{"formula": "AgCoAsO4", "sg": "I-4", "xc": "r2SCAN+U", "in-plane (ab) electron effective mass [m_0]": 0.38, "effective mass of electrons along the crystallographic c axis [m_0]": 0.37}
{"formula": "NaLiTl2I4", "sg": "No. 10", "xc": "r2SCAN+rVV10", "electron effective mass at 7° from [101] [m_0]": 0.27, "electron m* (∥ b) [m_0]": 0.59, "electron effective mass at 11° from [10−1] [m_0]": 0.64}
{"formula": "Sb2O5", "sg": "No. 65", "xc": "r²SCAN", "effective mass of electrons along the crystallographic c axis [m_0]": 0.18, "electron m* (∥ b) [m_0]": 0.18, "electron m* (∥ a) [m_0]": 0.19}
{"formula": "BiAuOTe", "sg": "No. 129", "xc": "r²SCAN", "in-plane (ab) electron effective mass [m_0]": 0.13, "effective mass of electrons along the crystallographic c axis [m_0]": 2.5}
{"formula": "K6Pd3Br4Cl8", "sg": "No. 38", "xc": "r2SCAN+rVV10", "effective mass of electrons along the crystallographic c axis [m_0]": 0.56, "electron m* (∥ b) [m_0]": 0.71, "electron m* (∥ a) [m_0]": 6.9}
{"formula": "La2AcO4Br", "sg": "No. 123", "xc": "r²SCAN", "in-plane (ab) electron effective mass [m_0]": 0.41, "effective mass of electrons along the crystallographic c axis [m_0]": 2.3}
{"formula": "LiPb2NiO6", "sg": "No. 1", "xc": "r2SCAN+U", "electron effective mass at 8° from [1−10] [m_0]": 0.35, "electron effective mass at 13° from [11−1] [m_0]": 0.39, "electron effective mass at 18° from the c axis [m_0]": 0.41}
{"formula": "Li4ScCrO6", "sg": "No. 5", "xc": "r2SCAN+U", "electron effective mass at 2° from [10−1] [m_0]": 2.0, "electron effective mass at 2° from [101] [m_0]": 5.7, "electron m* (∥ b) [m_0]": 30}
{"formula": "Li4CrW3O12", "sg": "No. 1", "xc": "r2SCAN+U", "electron effective mass at 2° from the c axis [m_0]": 0.70, "effective electron mass at 21° to the b* axis [m_0]": 8.2, "CB effective mass m_e* at 21° from the a* direction [m_0]": 15}
{"formula": "BiZn2ScO6", "sg": "No. 146", "xc": "r²SCAN", "in-plane (ab) electron effective mass [m_0]": 0.37, "effective mass of electrons along the crystallographic c axis [m_0]": 0.42}
{"formula": "FrGdS4", "sg": "No. 125", "xc": "r2SCAN+rVV10", "in-plane (ab) electron effective mass [m_0]": 0.50, "effective mass of electrons along the crystallographic c axis [m_0]": 3.5}
{"formula": "RbMnCl3·2H2O", "sg": "No. 2", "xc": "r2SCAN+U", "effective electron mass at 16° to the a direction [m_0]": 0.42, "electron effective mass at 19° from [1−11] [m_0]": 0.47, "effective electron mass at 24° to the b* axis [m_0]": 0.50}
{"formula": "K3FeAs2", "sg": "Ibam", "xc": "r2SCAN+rVV10", "effective mass of electrons along the crystallographic c axis [m_0]": 1.4, "electron m* (∥ a) [m_0]": 2.3, "electron m* (∥ b) [m_0]": 27}
{"formula": "MoS2", "sg": "P-6m2", "experiment": "MoS2 (P63/mmc): electron mass = 0.85 m_e (approximate, electron-doped surface layer, density of order 1e13 cm-2, ARPES)", "xc": "r2SCAN+rVV10", "in-plane (ab) electron effective mass [m_0]": 0.62, "effective mass of electrons along the crystallographic c axis [m_0]": 1.2}
{"formula": "Mg3Nb6O11", "sg": "No. 164", "xc": "r²SCAN", "in-plane (ab) electron effective mass [m_0]": 1.4, "effective mass of electrons along the crystallographic c axis [m_0]": 1.4}
{"formula": "Yb6IrO12", "sg": "No. 148", "xc": "r²SCAN", "in-plane (ab) electron effective mass [m_0]": 8.2, "effective mass of electrons along the crystallographic c axis [m_0]": 4.3}
{"formula": "RbCdAlF6", "sg": "No. 74", "xc": "r²SCAN", "electron m* (∥ b) [m_0]": 0.57, "effective mass of electrons along the crystallographic c axis [m_0]": 0.67, "electron m* (∥ a) [m_0]": 0.68}
{"formula": "Cs2KGaP2", "sg": "Ibam", "xc": "r2SCAN+rVV10", "electron m* (∥ a) [m_0]": 0.20, "effective mass of electrons along the crystallographic c axis [m_0]": 0.27, "electron m* (∥ b) [m_0]": 0.28}
{"formula": "Ti3SnO8", "sg": "No. 3", "xc": "r²SCAN", "electron effective mass at 33° from the c axis [m_0]": 1.0, "electron m* (∥ b) [m_0]": 2.1, "CB effective mass m_e* at 33° from the a* direction [m_0]": 4.0}
{"formula": "C16H14IN3O2", "sg": "No. 1", "xc": "r2SCAN+rVV10", "electron effective mass at 10° from [101] [m_0]": 10, "CB effective mass m_e* at 18° from the a* direction [m_0]": 32, "m_e* at 6° from b [m_0]": 36}
{"formula": "Cs2Pr2ThTe6", "sg": "C2/m", "xc": "r2SCAN+rVV10", "electron m* (∥ b) [m_0]": 0.49, "effective electron mass at 5° to the a direction [m_0]": 0.60, "m_e* (5° from c*) [m_0]": 1.2}
{"formula": "BaFe2Nb4O14", "sg": "No. 2", "xc": "r2SCAN+U", "m_e* at 12° from b [m_0]": 12, "m_e* (17° from c*) [m_0]": 40}
{"formula": "Ta3TeI7", "sg": "No. 186", "xc": "r2SCAN+rVV10", "in-plane (ab) electron effective mass [m_0]": 2.1, "effective mass of electrons along the crystallographic c axis [m_0]": 0.68}
{"formula": "NbBr2F2", "sg": "Immm", "xc": "r2SCAN+rVV10", "effective mass of electrons along the crystallographic c axis [m_0]": 3.2, "electron m* (∥ b) [m_0]": 5.2, "electron m* (∥ a) [m_0]": 6.1}